First-principles data

## clean W(110), band of the C-H stretch of CH3 bonded to Si and W (mixed with the antisymmetric C-H stretch of CH3 bonded to N; the higher in wavenumber of 2 such; 2 modes per cell) at the reacting site after the step SiMe3(NMe2) → SiMe3* + NMe2*, 1.1 nm² cell
r²SCAN+rVV10 results
remark: not checked against measurements; the product may have lower forms
out-of-plane IR intensity per cell: 8.1 km/mol